When the reaction O-H* + HfCp(OMe)3 → O-Hf(C5H5)(OMe)2* + MeOH (HfCp(OMe)3 = (cyclopentadienyl)trimethoxohafnium) at a full inhibitor layer of acetic acid (bound by AcOH + OH* → C2H3O2* + H2O; 6.7 per nm²), less one molecule per cell, on amorphous HfO2 with 6.7 OH per nm² (1.19 nm² cell, gas at 10 Pa) is calculated with transition-state theory on HSE06-D3(BJ)//r²SCAN+rVV10 (remark: not checked against measurements; a spectator ligand has slipped on or left its metal; an unconfirmed saddle; one patch of a glass that a learned potential made; other bonds change too; with estimated vibrations), the log10 of the net rate per site in s⁻¹ at 150 °C, ignoring competing reactions is -8.4, the log10 of the net rate per site in s⁻¹ at 250 °C, ignoring competing reactions is -8.2 and the log10 of the net rate per site in s⁻¹ at 350 °C, ignoring competing reactions is -8.1. When Mo(CO)6 adsorbed on a full inhibitor layer of 1-octanethiol (bound by OctSH → C8H17S* + ½ H2; 5.6 per nm²) on TiN(100) (clean surface) (1.78 nm² cell) is calculated with r²SCAN+rVV10 (remark: not checked against measurements), the energy of molecular adsorption, with negative values meaning bound is -0.31 eV.